DFT results

DFT-LDA gives the (10-10) surface of NiAs-type SnCu [P63/mmc] (7.1 Å film) a surface energy of 1.30 J m⁻².
GGA-PBEsol gives the delafossite copper indium oxide(11-20) surface (6.6 Å thick film) a surface energy of 0.94 J m⁻².
r²SCAN predicts that the (11-20) surface of ilmenite-type ZnGeO3 [R-3] (5.0 Å film) has a surface energy of 1.25 J m⁻².
MACE-MPA-0 (machine-learned potential) predicts that the MoW2Si6(001) surface [C222] (13.2 Å thick film) has a surface energy of 1.79 J m⁻².
PET-MAD-S 1.6 (machine-learned potential) gives the HgCd2STe2(010) surface [Imm2] (6.7 Å thick film) a surface energy of 0.29 J m⁻².
GGA-PBEsol gives the GeSb2Se2Te2(10-11) surface [R-3m] (10.6 Å thick film) a surface energy of 0.30 J m⁻².
GGA-PBE predicts that the A-type scandium oxide(0001) surface (16.7 Å thick film) (remark: doubtful: it includes the strain energy of another functional's geometry) has a surface energy of 0.39 J m⁻².
GGA-PBE predicts that the Ge2Sb2Se5(010) surface [Cm] (5.6 Å thick film) (remark: doubtful: it includes the strain energy of another functional's geometry) has a surface energy of 0.13 J m⁻².
DFT-LDA gives the (010) surface of HfZrNbN3 [Imm2] (8.9 Å film) (remark: doubtful: it includes the strain energy of another functional's geometry) a surface energy of 1.97 J m⁻².
GGA-PBE gives the ordered CdS0.5Te0.5(11-20) surface [R3m] (8.9 Å thick film) a surface energy of 0.18 J m⁻².
GGA-PBEsol predicts that the (010) surface of PdNiGeSi [P21/m] (3.4 Å film) has a surface energy of 1.36 J m⁻².
GGA-PBEsol gives the (010) surface of K4NaCl5 [Immm] (9.2 Å film) a surface energy of 0.12 J m⁻².
SevenNet-0 (machine-learned potential) gives the tungsten digermanide(001) surface [I4/mmm] (12.3 Å thick film) a surface energy of 0.13 J m⁻².
GGA-PBE predicts that the PdFeZrSi2(100) surface [I-4m2] (3.9 Å thick film) (remark: doubtful) has a surface energy of 1.88 J m⁻².
MEAM (force field) predicts that the NiPd(11-20) surface [R-3m] (8.1 Å thick film) has a surface energy of 1.64 J m⁻².
GGA-PBE predicts that the bismuth oxyselenide(101) surface [I4/mmm] (11.2 Å thick film) has a surface energy of 0.35 J m⁻².
r²SCAN gives the B20 nickel monosilicide(001) surface [P2_13] (8.9 Å thick film) a surface energy of 0.90 J m⁻².
GGA-PBE predicts that the lead sesquioxide(010) surface [P2_1/c] (8.6 Å thick film) has a surface energy of 0.50 J m⁻².
GGA-PBEsol predicts that the copper chromium disulfide(11-20) surface [R3m] (6.9 Å thick film) has a surface energy of 0.76 J m⁻².
rev-vdW-DF2 predicts that the ThCr2Si2-type Rh2BaAs2(101) surface (3.8 Å thick film) has a surface energy of 1.09 J m⁻².
PW91 predicts that the 3R-silver indium oxide(10-10) surface (3.9 Å thick film) (remark: doubtful: it includes the strain energy of another functional's geometry) has a surface energy of 1.26 J m⁻².
GGA-PBEsol predicts that the (11-20) surface of Pb2SSe [R-3m] (8.5 Å film) has a surface energy of 0.35 J m⁻².
r2SCAN+rVV10 predicts that the (010) surface of ZnCd2Hg3S3Te3 [Cm] (6.5 Å film) (remark: doubtful: it includes the strain energy of another functional's geometry) has a surface energy of 0.37 J m⁻².
PET-OMat-S (machine-learned potential) predicts that the (11-20) surface of wurtzite InN [P63mc] (5.2 Å film) has a surface energy of 1.30 J m⁻².